First-principles data

α-cristobalite SiO2(101) with 4.9 single silanols per nm², band of the bend of OH bonded to Hf and Zr (mixed with the Zr-O stretch of OH bonded to Hf and Zr; torsion of OH bonded to Si; the 2nd highest in wavenumber of 3 such; one mode per cell) at the reacting site after the step Zr-O-H* + HfCl4 → Zr-O-HfCl3* + HCl (earlier: ZrCl4 binds at O-H and loses Cl as HCl, then H2O replaces the grafted group's Cl with OH, releasing HCl (three times)), 1.6 nm² cell by rev-vdW-DF2 (remark: such values missed their lab check in r2SCAN+rVV10; the product may have lower forms; less sure, as it couples to atoms that were held) → harmonic frequency 516 cm^-1
hydroxylated monoclinic HfO2(001), with 7.6 bridging OH per nm², band of the bend of OH bonded to two Hf (the 2nd highest in wavenumber of 3 such; one mode per cell) at the reacting site before the step O-H* + O-HfCl3* → (O)2HfCl2* + HCl (earlier: HfCl4 binds at O-H and loses Cl as HCl; one surface proton had also moved), 1.1 nm² cell by rev-vdW-DF2 (remark: such values missed their lab check in r2SCAN+rVV10) → harmonic frequency 1035 cm^-1
Ru(0001)-(2×2)-O (hcp hollow, 1/4 ML), band of the symmetric C-H stretch of CH3 bonded to N (6 modes per cell) at the reacting site after the step Hf(NMe2)4 → Hf(NMe2)3* + NMe2*, lateral cell size 1.0 nm² by rev-vdW-DF2 (remark: such values missed their lab check in r2SCAN+rVV10; the product may have lower forms) → intensity-weighted mean harmonic frequency 2860 cm^-1